Computed values

We ran HSE06+D3 on tetragonal SbOCl (antimony(III) oxychloride) [P4/nmm, no. 129] (constrained to the SbOBr lattice) and found that its onset energy of strong light absorption (abs. coeff. 10/μm) is 4.386 eV, its reflectivity R(λ = 589 nm) is 15.88 %, its 589 nm refractive index is 2.325, its k (589 nm) is 0.000, its 193 nm refractive index is 2.715 and its k (193 nm) is 1.499. We ran DFT-PBEsol on CaPb3 [Pm-3m] (-1% biaxial strain in the (001) plane) and found that its mass per unit volume is 9.611 g/cm^3, its mean nearest-neighbour distance is 3.407 Å, its minimum distance from Pb to its nearest neighbors is 3.407 Å, its first-shell Pb bond distance (max.) is 3.445 Å and its lattice strain perpendicular to the (001) planes is 1.219 %. We ran DFT (r2SCAN) on SrLa2Te2F4 [I4/mmm] (-1% uniaxial strain along [001]) and found that its calculated E<sub>g</sub> (direct) is 1.180 eV. When VTiAs2 [Pmc21] (on the lattice of VCrAs2) is calculated with DFT-PBEsol, the θ<sub>D</sub>^el is 533.8 K.